First-principles data

HSE06+rVV10 on r²SCAN+rVV10 geometries gives a single Rh atom on unsupported monolayer hexagonal BN with one B vacancy at 2% equibiaxial tensile strain (remark: the same calculation in r2SCAN+rVV10 missed its lab check) a binding energy at the global-minimum site with respect to the free atom, positive if bound of 8.44 eV, an energy at the penetration transition state, referenced to the free atom of -6.27 eV, an energy of the lowest-energy site referenced to the adatom on the pristine sheet of -7.35 eV and a transition-state energy of through-layer migration, adatom on the pristine layer as reference of -5.18 eV.
r²SCAN+rVV10 predicts that single Pt adatom on a free-standing h-BN monolayer containing a single B vacancy (remark: this method missed its lab check) has a binding energy at the global-minimum site with respect to the free atom, positive if bound of 7.12 eV, an energy at the penetration transition state, referenced to the free atom of -5.78 eV, a most favorable site energy measured from bulk platinum of -1.01 eV, a saddle-point energy for Pt permeation through the sheet, relative to bulk Pt of 0.33 eV, an energy of the lowest-energy site referenced to the adatom on the pristine sheet of -5.41 eV and a transition-state energy of through-layer migration, adatom on the pristine layer as reference of -4.08 eV.
HSE06+rVV10 on r²SCAN+rVV10 geometries gives Ti single atom on defective free-standing 1H-WS2 monolayer with a seven-atom vacancy (1 W + its 6 S neighbours) (remark: the same calculation in r2SCAN+rVV10 missed its lab check; includes a lasting relaxation of the sheet; the empty opening is metastable) a binding energy at the global-minimum site with respect to the free atom, positive if bound of 6.69 eV, an energy at the penetration transition state, referenced to the free atom of -6.69 eV, an energy of the lowest-energy site referenced to the adatom on the pristine sheet of -5.04 eV and a transition-state energy of through-layer migration, adatom on the pristine layer as reference of -5.03 eV.
RPBE on r²SCAN+rVV10 geometries gives Re adatom on free-standing graphene with a divacancy having 4 edge C atoms substituted by N (remark: the same calculation in r2SCAN+rVV10 missed its lab check; a second code binds it more weakly) a binding energy at the global-minimum site with respect to the free atom, positive if bound of 5.70 eV and an energy at the penetration transition state, referenced to the free atom of -5.49 eV.
RPBE on rescaled r²SCAN geometries predicts that the Cu_Al–F_Al pair (with F off-center) in Al (aluminum) (Fm-3m) (108-site cell, d_pair = 4.26 Å, site-to-site distance 2.82 Å, no host neighbors in common, CN(F–Al) = 3) (remark: the same calculation in r2SCAN missed its lab check on indium's pairs in Cu and Ag; takes r2SCAN's k-mesh correction, which is too large for this functional; may include binding to the vacancy beside F; may not be converged with the k-mesh) has a binding energy (positive for attraction) of 0.047 eV.
RPBE on r²SCAN+rVV10 geometries predicts that single W atom on freestanding monolayer 1H-MoS2 with a top-and-bottom S pair both substituted by O (remark: the same calculation in r2SCAN+rVV10 missed its lab check; a lower state that displaces an atom of the sheet isn't counted) has a binding energy at the global-minimum site with respect to the free atom, positive if bound of 3.88 eV and an energy of the lowest-energy site referenced to the adatom on the pristine sheet of -2.57 eV.
r²SCAN+rVV10 gives one Cs atom on suspended single-layer 1H-MoS2 containing one Mo vacancy (remark: this method missed its lab check) a binding energy at the global-minimum site with respect to the free atom, positive if bound of 3.78 eV, an energy at the penetration transition state, referenced to the free atom of 1.96 eV, a most favorable site energy measured from bulk cesium of -3.00 eV, a saddle-point energy for Cs permeation through the sheet, relative to bulk Cs of 2.74 eV, an energy of the lowest-energy site referenced to the adatom on the pristine sheet of -1.60 eV and a transition-state energy of through-layer migration, adatom on the pristine layer as reference of 4.14 eV.
HSE06+rVV10 on r²SCAN+rVV10 geometries gives one Li atom on a free-standing trigonal-prismatic (1H) WS2 monolayer lacking one S atom in the upper face and the S atom directly beneath it (remark: the same calculation in r2SCAN+rVV10 missed its lab check) a binding energy at the global-minimum site with respect to the free atom, positive if bound of 2.45 eV and an energy of the lowest-energy site referenced to the adatom on the pristine sheet of -1.03 eV.
RPBE on r²SCAN+rVV10 geometries predicts that Al single atom on pristine 1T-phase HfS2 monolayer, free-standing (remark: the same calculation in r2SCAN+rVV10 missed its lab check) has a binding energy at the global-minimum site with respect to the free atom, positive if bound of 2.05 eV.
r²SCAN+rVV10 gives single Pd atom on suspended graphene with one C vacancy and N substituted at all 3 rim sites (remark: this method missed its lab check) a binding energy at the global-minimum site with respect to the free atom, positive if bound of 2.97 eV, an energy at the penetration transition state, referenced to the free atom of -0.11 eV, a most favorable site energy measured from bulk palladium of 1.47 eV, a saddle-point energy for Pd permeation through the sheet, relative to bulk Pd of 4.33 eV, an energy of the lowest-energy site referenced to the adatom on the pristine sheet of -1.46 eV and a transition-state energy of through-layer migration, adatom on the pristine layer as reference of 1.41 eV.
RPBE on r²SCAN+rVV10 geometries gives single W atom on suspended single-layer 1T-PtSe2 with one V_Se in the top face (remark: the same calculation in r2SCAN+rVV10 missed its lab check; a lower state that displaces an atom of the sheet isn't counted) a binding energy at the global-minimum site with respect to the free atom, positive if bound of 4.98 eV.
rev-vdW-DF2 on r²SCAN+rVV10 geometries gives one Pd atom on a free-standing trigonal-prismatic (1H) MoSe2 monolayer lacking one Se atom in the upper face and the Se atom directly beneath it (remark: the same calculation in r2SCAN+rVV10 missed its lab check) a binding energy at the global-minimum site with respect to the free atom, positive if bound of 3.94 eV, an energy at the penetration transition state, referenced to the free atom of -1.44 eV, an energy of the lowest-energy site referenced to the adatom on the pristine sheet of -1.77 eV and a transition-state energy of through-layer migration, adatom on the pristine layer as reference of 0.73 eV.
rev-vdW-DF2 on r²SCAN+rVV10 geometries gives a single Sn atom on freestanding graphene containing a 21.8° tilt grain boundary composed of 5-7 rings (remark: the same calculation in r2SCAN+rVV10 missed its lab check) a binding energy at the global-minimum site with respect to the free atom, positive if bound of 0.97 eV, an energy at the penetration transition state, referenced to the free atom of 6.64 eV, an energy of the lowest-energy site referenced to the adatom on the pristine sheet of -0.50 eV and a transition-state energy of through-layer migration, adatom on the pristine layer as reference of 7.11 eV.
RPBE on r²SCAN+rVV10 geometries gives Zn adatom on free-standing 1H-MoS2 monolayer with a MoS_3 vacancy cut from the upper face, one Mo removed with three of its S neighbours (remark: the same calculation in r2SCAN+rVV10 missed its lab check) a binding energy at the global-minimum site with respect to the free atom, positive if bound of 0.82 eV and an energy of the lowest-energy site referenced to the adatom on the pristine sheet of -0.97 eV.
r²SCAN+rVV10 gives single Au atom on unsupported 1H-phase WSe2 monolayer with one substitutional O at an upper-face Se site (remark: this method missed its lab check) a binding energy at the global-minimum site with respect to the free atom, positive if bound of 0.94 eV, an energy at the penetration transition state, referenced to the free atom of 3.15 eV, a most favorable site energy measured from bulk gold of 2.87 eV, a saddle-point energy for Au permeation through the sheet, relative to bulk Au of 6.96 eV, an energy of the lowest-energy site referenced to the adatom on the pristine sheet of 0.01 eV and a transition-state energy of through-layer migration, adatom on the pristine layer as reference of 4.10 eV.
HSE06+rVV10 on r²SCAN+rVV10 geometries predicts that one Pt atom on free-standing pristine monolayer 1T-PtSe2 (remark: the same calculation in r2SCAN+rVV10 missed its lab check; a lower state that displaces an atom of the sheet isn't counted) has a binding energy at the global-minimum site with respect to the free atom, positive if bound of 3.18 eV.
RPBE on r²SCAN+rVV10 geometries gives one Nb atom on free-standing monolayer GaS with one S vacancy in the upper face (remark: the same calculation in r2SCAN+rVV10 missed its lab check; the atom pulls one of the sheet's from its place) a binding energy at the global-minimum site with respect to the free atom, positive if bound of 4.82 eV, an energy at the penetration transition state, referenced to the free atom of -1.99 eV, an energy of the lowest-energy site referenced to the adatom on the pristine sheet of -3.74 eV and a transition-state energy of through-layer migration, adatom on the pristine layer as reference of -0.92 eV.
rev-vdW-DF2 on r²SCAN+rVV10 geometries predicts that single Ni atom on Se-deficient freestanding monolayer 1T-PtSe2, with a closest pair of Se atoms removed from the top and bottom surfaces (remark: the same calculation in r2SCAN+rVV10 missed its lab check) has a binding energy at the global-minimum site with respect to the free atom, positive if bound of 4.66 eV and an energy at the penetration transition state, referenced to the free atom of -3.62 eV.
PBEsol on rescaled r²SCAN geometries gives the Ti-C pair (Ti on Mo's site and interstitial C) in Mo (Im-3m) (108-site supercell, 3.52 Å apart, sharing 2 host neighbours, C beside 6 Mo) (remark: not checked against measurements; the interaction reaches far, so further shells and periodic images may matter) a binding energy (positive for attraction) of 0.073 eV.
PBEsol on rescaled r²SCAN geometries predicts that interstitial H paired with interstitial N in Cu (copper) (Fm-3m) (periodic simulation cell of 108 sites) (remark: not checked against measurements) has an Eb of the most stable configuration found (Eb > 0 for attraction) of 0.006 eV.
RPBE on r²SCAN+rVV10 geometries predicts that one Mg atom on free-standing monolayer 1T-HfS2 with one S vacancy in the upper face (remark: the same calculation in r2SCAN+rVV10 missed its lab check) has a binding energy at the global-minimum site with respect to the free atom, positive if bound of 1.16 eV and an energy of the lowest-energy site referenced to the adatom on the pristine sheet of -0.21 eV.
HSE06+rVV10 on r²SCAN+rVV10 geometries gives one Nb atom on a perfect, vacancy-free 1H-MoTe2 ML sheet (freestanding) (remark: the same calculation in r2SCAN+rVV10 missed its lab check) a binding energy at the global-minimum site with respect to the free atom, positive if bound of 5.92 eV.
RPBE on r²SCAN+rVV10 geometries predicts that one Au atom on suspended single-layer 1H-WS2 containing one W vacancy (remark: the same calculation in r2SCAN+rVV10 missed its lab check) has a binding energy at the global-minimum site with respect to the free atom, positive if bound of 2.08 eV and an energy of the lowest-energy site referenced to the adatom on the pristine sheet of -1.83 eV.
rev-vdW-DF2 on r²SCAN+rVV10 geometries gives single Ti atom on S-deficient freestanding monolayer 1T-HfS2, with a closest pair of S atoms removed from the top and bottom surfaces (remark: the same calculation in r2SCAN+rVV10 missed its lab check) a binding energy at the global-minimum site with respect to the free atom, positive if bound of 5.18 eV and an energy of the lowest-energy site referenced to the adatom on the pristine sheet of -0.48 eV.
RPBE on r²SCAN+rVV10 geometries gives Co adatom on freestanding h-BN monolayer with a one-ring, six-atom pore, 6 rim atoms each bonded to one H (remark: the same calculation in r2SCAN+rVV10 missed its lab check) a binding energy at the global-minimum site with respect to the free atom, positive if bound of 0.27 eV, an energy at the penetration transition state, referenced to the free atom of -0.14 eV, an energy of the lowest-energy site referenced to the adatom on the pristine sheet of -0.26 eV and a transition-state energy of through-layer migration, adatom on the pristine layer as reference of -0.14 eV.
HSE06+rVV10 on r²SCAN+rVV10 geometries gives one Al atom on substrate-free graphene with a hexagonal six-atom vacancy whose 6 undercoordinated edge atoms are exchanged for O (remark: the same calculation in r2SCAN+rVV10 missed its lab check) a binding energy at the global-minimum site with respect to the free atom, positive if bound of 0.97 eV and an energy of the lowest-energy site referenced to the adatom on the pristine sheet of 0.17 eV.
HSE06+rVV10 on r²SCAN+rVV10 geometries predicts that In adatom on free-standing graphene with a divacancy having 4 edge C atoms substituted by O (remark: the same calculation in r2SCAN+rVV10 missed its lab check) has a binding energy at the global-minimum site with respect to the free atom, positive if bound of 1.21 eV, an energy at the penetration transition state, referenced to the free atom of 1.79 eV, an energy of the lowest-energy site referenced to the adatom on the pristine sheet of -0.27 eV and a transition-state energy of through-layer migration, adatom on the pristine layer as reference of 2.73 eV.
rev-vdW-DF2 on r²SCAN+rVV10 geometries predicts that a single Ir atom on free-standing graphene with a divacancy, 4 rim atoms replaced by N and O in turn (remark: the same calculation in r2SCAN+rVV10 missed its lab check) has a binding energy at the global-minimum site with respect to the free atom, positive if bound of 4.81 eV and an energy of the lowest-energy site referenced to the adatom on the pristine sheet of -3.30 eV.
rev-vdW-DF2 on r²SCAN+rVV10 geometries gives one K atom on free-standing monolayer 1H-WS2 with two neighbouring empty S columns (remark: the same calculation in r2SCAN+rVV10 missed its lab check) a binding energy at the global-minimum site with respect to the free atom, positive if bound of 2.69 eV, an energy at the penetration transition state, referenced to the free atom of 2.98 eV, an energy of the lowest-energy site referenced to the adatom on the pristine sheet of -1.52 eV and a transition-state energy of through-layer migration, adatom on the pristine layer as reference of 4.16 eV.
r²SCAN+rVV10 predicts that one Zn atom on a perfect, vacancy-free 1H-MoTe2 ML sheet (freestanding) (remark: this method missed its lab check) has a binding energy at the global-minimum site with respect to the free atom, positive if bound of 0.21 eV, an energy at the penetration transition state, referenced to the free atom of 1.62 eV, a most favorable site energy measured from bulk zinc of 1.48 eV and a saddle-point energy for Zn permeation through the sheet, relative to bulk Zn of 3.31 eV.
r²SCAN+rVV10 gives Sb adatom on free-standing graphene with a divacancy having 4 edge C atoms substituted by N (remark: this method missed its lab check) a binding energy at the global-minimum site with respect to the free atom, positive if bound of 3.59 eV, an energy at the penetration transition state, referenced to the free atom of -0.11 eV, a most favorable site energy measured from bulk antimony of -0.80 eV, a saddle-point energy for Sb permeation through the sheet, relative to bulk Sb of 2.68 eV, an energy of the lowest-energy site referenced to the adatom on the pristine sheet of -3.42 eV and a transition-state energy of through-layer migration, adatom on the pristine layer as reference of 0.06 eV.
r²SCAN+rVV10 predicts that single Ag atom on suspended h-BN monolayer with a tetravacancy centred on one N whose 6 edge atoms are substituted by O (remark: this method missed its lab check) has a binding energy at the global-minimum site with respect to the free atom, positive if bound of 0.45 eV, an energy at the penetration transition state, referenced to the free atom of 0.36 eV, a most favorable site energy measured from bulk silver of 2.72 eV, a saddle-point energy for Ag permeation through the sheet, relative to bulk Ag of 3.53 eV, an energy of the lowest-energy site referenced to the adatom on the pristine sheet of -0.15 eV and a transition-state energy of through-layer migration, adatom on the pristine layer as reference of 0.66 eV.